When SnGe₄STe₄ (space group No. 160) is calculated with LDA, the calculated Eg is 0.6 eV.